First-principles data

gas-phase reaction Cu(nacnac)(PH3) → Cu(nacnac) + PH3, nacnac: N,N'-dimethyl-2,4-pentanediiminato by ωB97M-V//PBE0-D3(BJ) (remark: this method missed its lab check) → reaction Gibbs energy, Δ$_r$G, at T = 500 K and p = 1 bar 29 kJ mol⁻¹, reaction Gibbs energy, Δ$_r$G, at T = 700 K and p = 1 bar -1 kJ mol⁻¹
gas-phase reaction [InMeCl2]2 → 2 InMeCl2 by ωB97M-V//PBE0-D3(BJ) → reaction Gibbs energy, Δ$_r$G, at T = 500 K and p = 1 bar 36 kJ mol⁻¹, reaction Gibbs energy, Δ$_r$G, at T = 700 K and p = 1 bar -3 kJ mol⁻¹